Calculated properties

With r2SCAN+rVV10, we obtain for Ba2MnGaTe5 (Cmc21) an occupation n_5p per Ba atom of 6.0, a DOS-weighted average of E − E<sub>F</sub> over occupied Ba 5p states of -13.05 eV, an occupation n_3d per Mn atom of 5.4, a DOS-weighted average of E − E<sub>F</sub> over occupied Mn 3d states of -3.30 eV, an occupation n_4s per Ga atom of 1.2 and a DOS-weighted average of E − E<sub>F</sub> over occupied Ga 4s states of -6.84 eV.
With DFT-r2SCAN, we obtain for Co<sub>2</sub>Si<sub>3</sub>P (P-4m2) a Co–P nearest-neighbor distance of 2.27 Å and a Co–Si nearest-neighbor distance of 2.27 Å.
With DFT-r2SCAN, we obtain for CuCoSc<sub>2</sub> (P4/mmm) a Co NQCC (absolute value) of 7.30 MHz, a position of the highest-frequency peak in the cobalt NQR spectrum of 1.56 MHz, an electric field gradient (EFG) V<sub>zz</sub> at copper nuclei of -2.17 ×10²¹ V/m², a η<sub>Q</sub>(Cu) of 0.00, a Cu NQCC (absolute value) of 11.5 MHz and a position of the highest-frequency peak in the copper NQR spectrum of 5.76 MHz.
Calculations on In<sub>2</sub>SbP (I-42d) with r2SCAN+rVV10 yield an energy separation ΔE to the next valence band of 0.01 eV.
With DFT-r2SCAN, we obtain for In<sub>3</sub>AgPt<sub>12</sub> (P4/mmm) an average net Bader charge per Pt atom of -0.32 e, an average net Bader charge per Ag atom of 0.35 e and an average net Bader charge per In atom of 1.16 e.
With r2SCAN+rVV10 shifted to the HSE06 gap, we obtain for CeLaCs<sub>2</sub>S<sub>4</sub> (P-3m1) an optical absorption edge at 1 μm⁻¹ (direct transitions only) of 3.06 eV, a calculated absorption edge offset above E<sub>g</sub> of 0.14 eV, an optical absorption edge at 10 μm⁻¹ (direct transitions only) of 5.32 eV, a linear absorption coefficient (direct transitions, 589 nm) of 0.00 per μm and a maximum theoretical PV efficiency for a 0.5-micrometer-thick absorber (direct absorption only) of 3.0 %.
With DFT-r2SCAN, we obtain for Ba5Te4Se (Immm) a non-SOC r2SCAN band gap of 1.97 eV.
Calculations on Co<sub>3</sub>Ge<sub>2</sub> (R-3m) with DFT-r2SCAN (remark: metallic, and in good metals electrons carry most of the heat) yield a B/G of 1.84, a v<sub>l</sub> of 5.65 km/s, a shear-wave speed c<sub>s</sub> of 3.18 km/s, a Debye velocity of 3.53 km/s, a Θ<sub>D</sub> of 448 K and a minimum phonon thermal conductivity of 1.2 W/(m K).
With DFT-r2SCAN, we obtain for FeMoV<sub>2</sub> (P4/mmm) a Re(ε) at 633 nm of 4.6 and an imaginary part of the relative permittivity at 633 nm of 31.
Calculations on SiICl<sub>2</sub> (C2/m) with r2SCAN+rVV10 yield a Si–Cl nearest-neighbor distance of 2.04 Å and a Si–I nearest-neighbor distance of 2.42 Å.
Calculations on AuPd<sub>2</sub>La<sub>2</sub> (Cmmm) with DFT-r2SCAN yield an electronic density of states at the Fermi level N(E<sub>F</sub>) of 0.68 per eV per atom.
Calculations on Sr6InRu2O12 (C2/m) with DFT-r2SCAN yield a μ_Ru of 1.33 Bohr magnetons.
Calculations on BiPt<sub>2</sub>La<sub>2</sub> (P4/mbm) with r2SCAN+rVV10 yield a free-carrier plasma energy without interband screening of 4.04 eV, a lowest bare plasma energy over all polarisations of 3.62 eV, a lowest bulk plasmon energy of 10.74 eV, a plasmonic quality factor −ε<sub>1</sub>/ε<sub>2</sub> at 633 nm of 0.08, an opaque-surface solar absorptance α<sub>sol</sub> of 44 % and a visible light transmittance of a 10 nm film of 30 %.
With DFT-r2SCAN, we obtain for Al<sub>2</sub>Cu<sub>2</sub>SeS<sub>3</sub> (C2) an energy separation ΔE to the next valence band of 0.11 eV.
With DFT-HSE06, we obtain for NbS (Pnma) a calculated band gap E<sub>g</sub> of 0.00 eV.
With r2SCAN shifted to the HSE06 gap, we obtain for SrGeTeO<sub>6</sub> (P-31c) an index of refraction at 589 nm for light polarized perpendicular to the c-axis of 1.82 and a refractive index at 589 nm for light polarized along c of 1.77.